cubic RbBH4 (F-43m), (001) face, t_film = 7.0 Å; HSE06; electron affinity 0.8 eV